{"formula": "amorphous SiO2 with 4.1 OH per nm²", "case": "reaction O-H* + Ru(PhEt)(Et-chd) → O-Ru(PhEt)(Et-chd·H)* (Ru(PhEt)(Et-chd) = (1-ethyl-1,4-cyclohexadiene)(ethylbenzene)ruthenium) at a full inhibitor layer of acetic acid (bound by AcOH + OH* → C2H3O2* + H2O; 3.4 per nm²), less one molecule per cell,, 1.45 nm² cell, gas at 10 Pa", "xc": "transition-state theory on optB88-vdW//r2SCAN+rVV10", "remark": "not checked against measurements; a spectator ligand has slipped on or left its metal; an unconfirmed saddle; crowded by its periodic images; one patch of a glass that a learned potential made; the product can fall back, so it assumes a further step that takes 1 s; the slab has a lower form; with estimated vibrations", "log10 of net reaction events per site per second at 150 °C, disregarding competing reactions": -13.3, "log10 of net reaction events per site per second at 250 °C, disregarding competing reactions": -13.9, "log10 of net reaction events per site per second at 350 °C, disregarding competing reactions": -14.3}
{"formula": "bare W(110)", "case": "reaction Hf(OtBu)4 → C16H35HfO4* + H* (by C-H scission; Hf(OtBu)4 = tetrakis(tert-butoxo)hafnium) at a full inhibitor layer of butanal (bound by butanal → C4H7O* + ½ H2; 4.0 per nm²), 1.48 nm² cell, gas at 10 Pa", "xc": "transition-state theory on rev-vdW-DF2//r2SCAN+rVV10", "remark": "not checked against measurements; assumes that the H is carried off; with estimated vibrations", "log10 of net reaction events per site per second at 150 °C, disregarding competing reactions": -29.7, "log10 of net reaction events per site per second at 250 °C, disregarding competing reactions": -25.4, "log10 of net reaction events per site per second at 350 °C, disregarding competing reactions": -22.5}
{"formula": "hydroxylated m-ZrO2(-111) slab carrying 4.5 bridging OH per nm²", "case": "reaction O-H* + Ru(EtCp)2 → O-Ru(EtCp)* + EtCpH (Ru(EtCp)2 = bis(ethylcyclopentadienyl)ruthenium) at a full inhibitor layer of 3-hexyne (bound by hexyne + H* → C6H11*; 3.0 per nm²), 1.33 nm² cell, gas at 10 Pa", "xc": "transition-state theory on r2SCAN+rVV10", "remark": "not checked against measurements; from a constrained structure, not a true saddle; the final products' energy is unknown; with estimated vibrations", "log10 of net reaction events per site per second at 150 °C, disregarding competing reactions": -61.4, "log10 of net reaction events per site per second at 250 °C, disregarding competing reactions": -50.1, "log10 of net reaction events per site per second at 350 °C, disregarding competing reactions": -42.3}
{"formula": "amorphous Si3N4 with 4.3 NH2 and 4.3 NH per 100 Å² of surface", "case": "reaction [C3H6Cl2Si]H* + RuO4 → [C3H6Cl2Si]ORuO2(OH)* at a full inhibitor layer of trichloro(propyl)silane (bound by Si(nPr)Cl3 + H* → SiC3H7Cl2* + HCl; 2.6 per nm²), less one molecule per cell,, 1.16 nm² cell, gas at 10 Pa", "xc": "transition-state theory on HSE06-D3(BJ)//r2SCAN+rVV10", "remark": "not checked against measurements; from a constrained structure, not a true saddle; its edge-sharing tetrahedra may be unusually reactive; one patch of a glass that a learned potential made; the product can fall back, so it assumes a further step that takes 1 s; the slab has a lower form; with estimated vibrations", "log10 of net reaction events per site per second at 150 °C, disregarding competing reactions": 0.3, "log10 of net reaction events per site per second at 250 °C, disregarding competing reactions": 0.2, "log10 of net reaction events per site per second at 350 °C, disregarding competing reactions": 0.1}
{"formula": "bare Ru(0001) slab", "case": "reaction HfCp2Me2 → C12H15Hf* + H* (by C-H scission; HfCp2Me2 = bis(cyclopentadienyl)dimethylhafnium) at a full inhibitor layer of pyridine (bound by pyridine → pyridine*; 2.5 per nm²), 1.57 nm² cell, gas at 10 Pa", "xc": "transition-state theory on rev-vdW-DF2//r2SCAN+rVV10", "remark": "not checked against measurements; assumes that the H is carried off; the inhibitors move aside, over an unknown barrier; with estimated vibrations", "log10 of net reaction events per site per second at 150 °C, disregarding competing reactions": -13.8, "log10 of net reaction events per site per second at 250 °C, disregarding competing reactions": -11.9, "log10 of net reaction events per site per second at 350 °C, disregarding competing reactions": -10.5}
{"formula": "amorphous HfO2 with 6.7 OH/nm²", "case": "reaction O-H* + Hf(NEtMe)4 → O-Hf(NEtMe)3* + HNEtMe (Hf(NEtMe)4 = tetrakis(ethylmethylamido)hafnium) at a full inhibitor layer of bis(dimethylamino)dimethylsilane (bound by SiMe2(NMe2)2 + H* → SiC4H12N* + C2H7N; 1.7 per nm²), less one molecule per cell,, 1.19 nm² cell, gas at 10 Pa", "xc": "transition-state theory on rev-vdW-DF2//r2SCAN+rVV10", "remark": "not checked against measurements; crowded by its periodic images; one patch of a glass that a learned potential made; other bonds change too; with estimated vibrations", "log10 of net reaction events per site per second at 150 °C, disregarding competing reactions": 4.1, "log10 of net reaction events per site per second at 250 °C, disregarding competing reactions": 2.8, "log10 of net reaction events per site per second at 350 °C, disregarding competing reactions": 1.2}
{"formula": "bare Cu(111)", "case": "reaction Ru(tmm)(CO)3 → Ru(tmm)(CO)2* + CO* (Ru(tmm)(CO)3 = tricarbonyl(trimethylenemethane)ruthenium) at a full inhibitor layer of 2,2,6,6-tetramethyl-3,5-heptanedione (enol) (bound by Hthd → C11H19O2* + ½ H2; 1.3 per nm²), less one molecule per cell,, 1.48 nm² cell, gas at 10 Pa", "xc": "transition-state theory on optB88-vdW//r2SCAN+rVV10", "remark": "not checked against measurements; an unconfirmed saddle; the inhibitors move aside, over an unknown barrier; the product can fall back, so it assumes a further step that takes 1 s; with estimated vibrations", "log10 of net reaction events per site per second at 150 °C, disregarding competing reactions": 1.9, "log10 of net reaction events per site per second at 250 °C, disregarding competing reactions": -0.9, "log10 of net reaction events per site per second at 350 °C, disregarding competing reactions": -2.8}
{"formula": "bare Mo(110) slab", "case": "reaction MoO2Cl2 → MoO2Cl* + Cl* at a full inhibitor layer of hexanethiol (bound by HexSH → C6H13* + S* + ½ H2; 2.6 per nm²), less one molecule per cell,, 1.54 nm² cell, gas at 10 Pa", "xc": "transition-state theory on optB88-vdW//r2SCAN+rVV10", "remark": "not checked against measurements; an upper limit; with estimated vibrations", "log10 of net reaction events per site per second at 250 °C, disregarding competing reactions": 4.2, "log10 of net reaction events per site per second at 400 °C, disregarding competing reactions": 4.2, "log10 of net reaction events per site per second at 550 °C, disregarding competing reactions": 4.1}
{"formula": "amorphous Al2O3 with 7.2 OH per nm²", "case": "reaction O-H* + MoCl5 → O-MoCl4* + HCl at a full inhibitor layer of butanoic acid (bound by nPrCOOH + OH* → C4H7O2* + H2O; 4.5 per nm²), less one molecule per cell,, 1.11 nm² cell, gas at 10 Pa", "xc": "transition-state theory on rev-vdW-DF2//r2SCAN+rVV10", "remark": "not checked against measurements; a surface atom is drawn up, over an unknown barrier; an unconfirmed saddle; one patch of a glass that a learned potential made; the reference layer relaxed to a lower form; the separated products may be too high; the slab has a lower form; with estimated vibrations", "log10 of net reaction events per site per second at 250 °C, disregarding competing reactions": -6.9, "log10 of net reaction events per site per second at 400 °C, disregarding competing reactions": -5.4, "log10 of net reaction events per site per second at 550 °C, disregarding competing reactions": -4.4}
{"formula": "amorphous Si2N2O surface terminated with 1.7 NH2, 3.4 OH and 3.4 NH groups per nm²", "case": "reaction Mo(CO)6 → Mo(CO)5* + CO, 1.18 nm² cell, gas at 10 Pa", "xc": "transition-state theory on rev-vdW-DF2//r2SCAN+rVV10", "remark": "this method missed its lab check on sticking probabilities; its edge-sharing tetrahedra may be unusually reactive; one patch of a glass that a learned potential made; the slab has a lower form", "log10 of net reaction events per site per second at 150 °C, disregarding competing reactions": -9.1, "log10 of net reaction events per site per second at 250 °C, disregarding competing reactions": -7.4, "log10 of net reaction events per site per second at 350 °C, disregarding competing reactions": -6.1, "log10 of net reaction events per site per second at 450 °C, disregarding competing reactions": -5.2}
{"formula": "amorphous TiO2 with 4.1 OH/nm²", "case": "reaction O-[C6H11]* + MoCl5 → O-MoCl4* + [C6H11]Cl at a full inhibitor layer of 3-hexyne (bound by hexyne + H* → C6H11*; 2.7 per nm²), less one molecule per cell,, 1.46 nm² cell, gas at 10 Pa", "xc": "transition-state theory on rev-vdW-DF2//r2SCAN+rVV10", "remark": "not checked against measurements; an unconfirmed saddle; one patch of a glass that a learned potential made; the separated products may be too high; with estimated vibrations", "log10 of net reaction events per site per second at 250 °C, disregarding competing reactions": -4.1, "log10 of net reaction events per site per second at 400 °C, disregarding competing reactions": -3.5, "log10 of net reaction events per site per second at 550 °C, disregarding competing reactions": -3.1}